DFT results

formula	space group	case	theory	remark	result
Zr₃ZnO	Cmcm	(110) face, 6.5 Å thick layer	r2SCAN	-	density of states within about 0.2 eV of the Fermi level 1.035 states/eV per atom
Fe₁₀Si	C2/m	(100) face, 9.9 Å thick layer	r2SCAN	-	mean distance to the nearest neighbour 2.415 Å; distance between the film's outermost nuclei 9.650 Å; shortest distance between two atoms 2.341 Å
Mg₆InGa₅	C2/m	-	r2SCAN	-	volume 19.1 Å³/atom
Fe₈Al₂Si	C2/m	(100) face, 10.0 Å thick layer	HISS	doubtful: it includes the strain energy of another functional's geometry	surface energy 1.33 J/m2
Pt5Sn	C2/m	(100) surface, 4.2 Å film	HISS	doubtful: it includes the strain energy of another functional's geometry	surface energy 2.03 J/m2
Cs₂CaZn₂Se₃S	Cm	-	PET-OMAD-S+D3(BJ) (machine-learned potential)	-	volume 26.2 Å³/atom
TaSn₃S₆Se₂	-	2D sheet	r2SCAN	-	lattice constant a 3.634 Å; lattice constant b 13.03 Å; height between the outermost atoms 3.176 Å
SrAgAl2Si	Imm2	(100) surface, 6.3 Å film	r2SCAN	doubtful	density of states within about 0.2 eV of the Fermi level 0.546 states/eV per atom
CaPd₃Si₂	Imm2	-	HSE12s	doubtful	density of states within about 0.4 eV of the Fermi level 0.288 states/eV per atom
AuBi	Fm3̄m	(110) face, 6.2 Å thick layer	HSE06	doubtful	density of states within about 0.2 eV of the Fermi level 0.358 states/eV per atom
CoNi₂Al₂	-	(001)-oriented film, around 7 Å in thickness, indices relative to the ordered structure's axes	TASK	-	work function 4.13 eV
Pd16AgAu	C2/m	-	r2SCAN	-	volume 15.2 Å³/atom